Crystal; System; Method; Remark; Result
an N dangling bond (backed by two Si) with added F near the interface of Si3N4 on the polar faces of Al0.25Ga0.75N; 4.6 Å into the amorphous Si3N4 from interface 2, the N face, (000-1), of Al0.25Ga0.75N against Si3N4; DFT (r2SCAN); "one site in one model; the site was built around H, so may be tight; a lower structure may be missing; a nearby site is lower; a lower state of another sort isn't counted; not checked against measurements"; binding energy with respect to atomic F (positive = exothermic binding), q = 0 → 0 2.48 eV
C_O+F near the a-SiO2/a-InGaZnO4 interface (model 2); distance from interface 1 into the amorphous InGaZnO4: 6.6 Å; DFT (r2SCAN); "one site in one model; includes a wider rearrangement of the stack; an unsure charge correction; not checked against measurements"; "fluorine binding energy (positive when bound, relative to the free atom) for EF at the top of the valence band of amorphous InGaZnO4 2.23 eV; binding energy Eb referenced to an isolated F atom, positive for a bound state, for the Fermi level at the middle of the amorphous InGaZnO4 band gap 2.99 eV"